Computed values

| crystal | case | theory | remark | result |
|---|---|---|---|---|
| perovskite-type SrTiO3 in which barium replaces 1 of the strontium atoms in 4 formula units | (001) film clamped to the lattice of SrRuO3, space group Pm, pseudocubic axes a ≤ b, single domain at 0 K and fixed strain | DFT-LDA | the same calculation in r2SCAN+rVV10 missed its lab check; for one orientation of the dopants; seems to include a switch that may be irreversible; the cell is polar, so this may be a frozen ferroelectric's response; its symmetry isn't settled; omits the quantum motion that keeps real SrTiO3 non-polar | large-signal εr (E ⊥ film plane, ±1 MV/cm) 269; induced OOP polarization at 1 MV/cm (dielectrically stiffer sense) 8.33 μC/cm2; energy stored per unit volume at a through-thickness field of 1 MV/cm of the stiffer polarity 3.60 J/cm³ |
| HF2⁻-induced rupture of the Si–H bond of Si(OH)2F-H in aqueous media | 3 further explicit waters, etchant at 1 mol/L, associative path | r²SCAN-D4/SMD//B3LYP-D4 | this method missed its lab check | largest free energy barrier at 25 °C measured from the reactants or any preceding minimum 35.0 kJ mol⁻¹; per-bond log10 TST rate (rate in s⁻¹) for 1 M etchant at T = 25 °C 6.7 |
| bare (0001)-oriented Ru | band of the antisymmetric deformation of CH3 bonded to N (mixed with the umbrella of CH3 bonded to N; the higher in wavenumber of 2 such; 15 modes per cell) at the reacting site after the step Hf(NMe2)4 → Hf(NMe2)3* + NMe2*, 1.0 nm² cell | r²SCAN+rVV10 | such values missed their lab check in r2SCAN+rVV10; the product may have lower forms | intensity-weighted band centre (harmonic) 1475 cm-1; ν̃_harm with H replaced by ²H 1066 cm-1 |
| rearranged form of amorphous Si3N4 with F and NH | one impact of a neutral 25 eV Ar atom, incident along the normal, aimed at a point 0.1 Å from the middle of the widest gap between the top atoms, on a line that passes 0.24 Å from H 1.7 Å below the top and 0.37 Å from N 2.5 Å below the top, slab at 0 K, depths below the host's highest atom, negative above it | r²SCAN molecular dynamics | one trajectory, not a mean; a learned potential made the glass | depth z of the projectile 41.4 fs into the simulation 1.94 Å; depth z of the projectile 57.8 fs into the simulation 2.41 Å; depth z of the projectile 97.6 fs into the simulation 2.30 Å; depth z of the projectile 144.1 fs into the simulation 1.17 Å; depth z of the projectile 184.5 fs into the simulation -0.01 Å; depth z of the projectile 224 fs into the simulation -1.25 Å |
| *NH3 + *I → *NH2 + *HI on Cu(111) | - | RPBE//rev-vdW-DF2 | only an estimate, as no saddle converged | ΔE‡ from the separately adsorbed reactants 2.18 eV |
| amorphous sp²-bonded BN | one He atom, at one cell's bottleneck, in a ring of 7 B and 7 N atoms, centred 1.7 Å from the nearest atom of the undisturbed glass, closest contact He to N 2.19 Å | transition-state theory on r²SCAN+rVV10 | not checked against measurements; the glass is a bond-switching model; uncertain by an order of magnitude or more; a real film may be far more permeable | log10 of that cell's dilute-gas permeability in mol/(m s Pa) at 25 °C -31.6; log10 of that cell's dilute-gas permeability in mol/(m s Pa) at 200 °C -24.9; log10 of that cell's dilute-gas permeability in mol/(m s Pa) at 400 °C -21.4 |
| La/Nb co-substituted ZrO2 (monoclinic, P21/c) with cation fractions of 6.25% and 6.25%, respectively | clamped to the polar phase's (001) plane at -2% biaxial strain, in its own lowest orientation, one quasi-random Zr28La2Nb2O64 cell | DFT-LDA | not checked against measurements | shortest cell edge in the pseudocubic setting 4.951 Å; bpc (apc ≤ bpc ≤ cpc) 5.126 Å; largest of the three pseudocubic cell lengths 5.328 Å |
| one Al atom on a free-standing octahedral (1T) HfS2 monolayer missing one S atom from the upper face and a nearest S atom from the lower face | where it lands | r²SCAN+rVV10 | - | Bader charge of Al 0.55 e; minimum Al–S separation 2.37 Å; minimum Al–Hf separation 2.79 Å |
| S/IrAl(110) (Al–Ir-terminated surface) | 2.0 S atoms/nm², most stable site | rev-vdW-DF2 | - | maximal displacement magnitude among host atoms 0.16 Å; elastic energy of the host crystal 0.34 eV |
| polar orthorhombic (Pca21) ZrO2 with Sb on 12.5% of the cation sites and compensating vacancies on 3.12% of the O sites | stress-free, one quasi-random Zr28Sb4O62 cell, uniform polarization reversal with oxygen crossing the cation planes, through Pbcm | GGA-PBEsol | the same calculation in r2SCAN+rVV10 missed its lab check; real films switch at far lower fields | intrinsic coercive field for forward switching, from the steepest slope of the energy path 13.9 MV/cm; intrinsic coercive field for backward switching, from the steepest slope of the energy path 12.7 MV/cm |
| Ga2O3 in the amorphous phase | H atom (neighbours Ga at 1.52 Å (which has 4 O); nearest O at 2.38 and 2.53 Å) at an O vacancy holding two H (charge 0; as two H on metals; the missing O was bonded to 3 Ga; nearest metals Ga at 1.8 Å, Ga at 1.8 Å, Ga at 2.5 Å, Ga at 3.1 Å and Ga at 3.5 Å) | LAK on r²SCAN geometries | such values missed their lab check, which had only other elements; a learned potential made the glass | ²H QCC (C_Q) 0.086 MHz; quadrupolar asymmetry parameter ηQ 0.06 |
| Si–O bond cleavage in Si(OSiH3)F2-OSiH3 (a cluster model of SiO2) by aqueous NH2OH attacking through its O atom | 3 further explicit waters, etchant at 1 mol/L, an alternative to the lowest path found, associative path | ωB97M-V/C-PCM//B3LYP-D4 | this method missed its lab check | largest free energy barrier at 25 °C measured from the reactants or any preceding minimum 64.1 kJ mol⁻¹ |
| gas-phase release of a singly charged hydrogen cation from SiH2FCl⁺ to form SiHFCl | - | ωB97M-V//ωB97X-D3(BJ) | not checked against measurements | ΔE of dissociation at 0 K 5.91 eV |
| ferroelectric orthorhombic HfO2 | C_O–Sc_Hf pair, charge -1, at a 3-fold site of O, C1 symmetry | HSE06 at r²SCAN's lattice | the structure may be metastable in r2SCAN | length of the defect's C-O bond 1.520 Å |
| gas-phase dissociation In(MeCp)Me⁺ → In(MeCp)⁺ + CH3 | - | ωB97M-V//ωB97X-D3(BJ) | not checked against measurements; a structure keeps a stray imaginary mode | ΔE of dissociation at 0 K 2.07 eV |
| gaseous ScCl2(NCO) | name: dichloro(isocyanato)scandium | ωB97X-D3(BJ) | - | center-to-ligand Sc-Cl separation 2.276 Å; interatomic distance d(Sc-N) 1.966 Å; angle subtended at Sc by two Cl atoms 121 degrees; bond angle ∠(Cl–Sc–N) 119 degrees |
| dehydrated a-SiO2 surface carrying free OH groups (1.4 per nm²) alongside strained, exposed Si atoms | Cl atom (bonded to Ta; one of 5 alike) of intact adsorbed TaCl5, coverage 0.69 per nm² | HSE06 ΔSCF on r²SCAN+rVV10 geometries | its lab check passed, but had no case like this; one small patch, and a learned potential made the glass; the surface is metastable, as it has a lower form; at best metastable, as a reacted form is lower; a bond of the surface opens | Cl 2p3/2 XPS binding energy referred to the vacuum level of the surface before adsorption and calibrated to a single measured peak 203.18 eV |
| polar Pca2₁ Hf0.5Zr0.5O2 containing Ga on 6.25% of cation sites together with compensating O-site vacancies on 1.56% of O sites | stress-free, one quasi-random Hf15Zr15Ga2O63 cell, uniform polarization reversal with oxygen crossing the cation planes, through Pbcm | r²SCAN | the same calculation in r2SCAN+rVV10 missed its lab check; real films switch at far lower fields | intrinsic coercive field for forward switching, from the steepest slope of the energy path 17.1 MV/cm; intrinsic coercive field for backward switching, from the steepest slope of the energy path 15.3 MV/cm |
| formation of Mo(HCOO)(OH)Cl2 from MoO2Cl2 and HCHO via gas-phase addition | - | ωB97X-D3(BJ) | - | H–C distance in the product (broken bond) 3.48 Å; Mayer's bond order for the ruptured hydrogen-carbon bond in the reaction product 0.00; H-O distance in the product (new bond) 0.97 Å; Mayer bond order (MBO) of the newly formed H–O bond in the product 0.94; C-O distance in the product (new bond) 1.29 Å; Mayer bond order (MBO) of the newly formed C–O bond in the product 1.26 |
| tetragonal (P42/nmc) ZrO2 with Ge on 6.25% of the cation sites, the dopants occupying adjacent cation planes in turn, normal to the c axis of the polar phase | stress-free, Zr30Ge2O64 cell | r²SCAN+rVV10 | not checked against measurements | bulk modulus (Voigt–Reuss–Hill average) 193 GPa; arithmetic mean of the Voigt and Reuss shear moduli 71 GPa |
| gas-phase dissociation SiMe3(tBu)⁺ → SiMe2(tBu) + CH3⁺ | - | ωB97M-V//ωB97X-D3(BJ) | not checked against measurements | ΔE of dissociation at 0 K 5.52 eV |
| Zn2SiO4 glass | reaction Si-O + HF → Si-F + H-O of one molecule with one Si-O bond, at one 1.61 Å bond picked as typical, with the attacked Si bonded to 4 O, and the leaving O to 1 Si and 2 Zn at angles of 130° and 139° to the bond | r²SCAN+rVV10 | this method missed its lab check on reaction energies; a learned potential made the glass; other bonds change too; the search is unsure in glasses with a metal; the molecule splits at another bond first; the attacked bond doesn't fully break | free energy change of the reaction at 25 °C with every gaseous species at 1 bar 0.17 eV; free energy change of the reaction at 400 °C with every gaseous species at 1 bar 0.78 eV; free energy change of the reaction at 900 °C with every gaseous species at 1 bar 1.56 eV |
| perovskite-structured NaTaO3 | (001) film at -3% biaxial strain, space group Pna21, pseudocubic axes a ≤ b, single domain at 0 K and fixed strain | DFT-LDA | the same calculation in r2SCAN+rVV10 missed its lab check; the cell is polar, so this may be a frozen ferroelectric's response; the soft mode is very sensitive to the pseudopotentials | average total (electronic + ionic) dielectric constant 101; static out-of-plane permittivity 202; zero-frequency relative permittivity along a 49.9; static dielectric constant along b 49.9; static permittivity εc 202 |
| ZrO2:Sr (6.25 cat%) in the monoclinic P21/c phase with compensating V_O on 3.12% of sites | stress-free, one quasi-random Zr30Sr2O62 cell | HSE | not checked against measurements | computed VBM–CBM gap (counting any defect levels) 4.99 eV |